{"compound": "rhodium silicide", "space_group": "#62", "system": "dissolved Ge, rich limits from the elemental reference phases or the onset of spontaneous vacancy formation, neglecting secondary compound phases", "method": "optB86b-vdW on r²SCAN geometries", "remark": "the same calculation in r2SCAN missed its lab check", "equilibrium activation energy of diffusion by Si vacancies, from its most stable site (Rh-rich) [eV]": 2.43, "equilibrium activation energy of diffusion by Si vacancies, from its most stable site (Si-rich) [eV]": 4.00}